Simulation summary

Sr3Ti2AlO9 (P-3m1), neutral O vacancy (next to 2 Ti), 45-atom cell, from the pure elements
functional: r²SCAN
remark: doubtful
formation enthalpy: -0.1 eV

Y₂PtCu₄Ga₃ (P4̄m2), neutral antisite platinum on the gallium sublattice (5-fold site), 30-atom cell, chemical potentials of the pure elements
functional: r2SCAN+SOC
remark: doubtful: it includes the strain energy of another functional's geometry
formation enthalpy: -0.1 eV

Ca₂HfIr₃ (P6₃/mmc), neutral antisite hafnium on the iridium sublattice, 36-atom cell, chemical potentials of the pure elements
functional: GGA-PBEsol
formation enthalpy: 1.6 eV

AgNO₃ (R3̄c), neutral nitrogen vacancy, 30-atom cell, chemical potentials of the pure elements
functional: HSE
formation enthalpy: 2.6 eV

ordered Sn₀.₁₈₇₅Si₀.₈₁₂₅ (Cm), neutral antisite tin on the silicon sublattice (site 3 of 13), 48-atom cell, Sn-rich growth conditions
functional: PET-MAD-S 1.6 (machine-learned potential)
formation enthalpy: 0.3 eV

TaSe₂, neutral antisite selenium on the tantalum sublattice in a sheet, 36-atom cell, Se-rich growth conditions
functional: PET-MAD-S 1.6 (machine-learned potential)
formation enthalpy: 0.9 eV

YNi2GeP (I4mm), neutral Y-on-Ni antisite, 25-atom cell, from the pure elements
functional: PET-OMat-S (machine-learned potential)
formation enthalpy: 2.4 eV

AgIn (P6/mmm), neutral Ag-on-In antisite (site 1 of 2), 36-atom cell, In-rich
functional: TM
remark: doubtful: it includes the strain energy of another functional's geometry
formation enthalpy: 0.5 eV

Ga₅AlP₅Sb (Pmm2), neutral gallium vacancy (site 2 of 5), 24-atom cell, chemical potentials of the pure elements
functional: PET-OMat-S (machine-learned potential)
formation enthalpy: 4.0 eV

ordered Ba₀.₅Sr₀.₅AgZn (P3̄m1), neutral strontium vacancy, 24-atom cell, chemical potentials of the pure elements
functional: r2SCAN+SOC
formation enthalpy: 2.6 eV

Ca2IrRh3 (R-3m), neutral Rh vacancy, 24-atom cell, from the pure elements
functional: SevenNet-l3i5 (machine-learned potential)
formation enthalpy: 1.5 eV

ordered In₀.₂₅Ga₀.₂₅Al₀.₅N (I4̄), neutral gallium vacancy, 32-atom cell, chemical potentials of the pure elements
functional: r²SCAN
formation enthalpy: 7.4 eV

Zn₃SSe₂ (P3m1), neutral sulfur vacancy (site 1 of 2), 36-atom cell, chemical potentials of the pure elements
functional: SevenNet-0 (machine-learned potential)
formation enthalpy: 3.8 eV

ordered Ta₀.₅Nb₀.₅P (Pc), neutral native niobium interstitial, 32-atom cell, chemical potentials of the pure elements
functional: HSE
remark: doubtful: it includes the strain energy of another functional's geometry
formation enthalpy: 6.8 eV

In5As2Sb3 (C2/m), neutral In vacancy (next to 3 As and 3 Sb), 30-atom cell, from the pure elements
functional: MACE-MPA-0 (machine-learned potential)
formation enthalpy: 0.3 eV

Ru₃CoNi₂Al₆ (I4/mmm), neutral antisite cobalt on the ruthenium sublattice (site 2 of 2), 24-atom cell, chemical potentials of the pure elements
functional: SCAN+rVV10
remark: doubtful: it includes the strain energy of another functional's geometry
formation enthalpy: 0.8 eV

CrMo₃C₂N₂ (P3m1), neutral carbon vacancy (next to 6 Mo), 32-atom cell, chemical potentials of the pure elements
functional: PET-MAD-S 1.6 (machine-learned potential)
formation enthalpy: 0.9 eV

KBaTa2O6 (Fm-3m), neutral Ta vacancy, 30-atom cell, from the pure elements
functional: r2SCAN+SOC
remark: doubtful: it includes the strain energy of another functional's geometry
formation enthalpy: 9.7 eV

MgHgZnSe₃ (P3m1), neutral antisite mercury on the selenium sublattice (next to 1 Mg and 3 Zn), 24-atom cell, chemical potentials of the pure elements
functional: r²SCAN
formation enthalpy: 3.5 eV

BeZnS2 (Pna21), neutral Zn vacancy, 32-atom cell, from the pure elements
functional: r²SCAN
formation enthalpy: 4.7 eV

FeAlF₆ (R3̄), neutral aluminum vacancy, 32-atom cell, chemical potentials of the pure elements
functional: GGA-PBEsol
formation enthalpy: 11.3 eV

ordered InP₀.₁₂₅As₀.₃₇₅Sb₀.₅ (Pm), neutral indium vacancy (site 5 of 8), 32-atom cell, chemical potentials of the pure elements
functional: rMS-RPBEl
remark: doubtful: it includes the strain energy of another functional's geometry
formation enthalpy: 2.3 eV

In₃Ga₃As₄Sb₂ (Pmm2), neutral antisite antimony on the gallium sublattice (site 1 of 3), 24-atom cell, chemical potentials of the pure elements
functional: r²SCAN
formation enthalpy: 2.1 eV

ordered MgPbSe₁.₅Te₀.₅ (P1), neutral magnesium vacancy (next to 5 Se and 1 Te), 32-atom cell, chemical potentials of the pure elements
functional: r²SCAN
formation enthalpy: 3.3 eV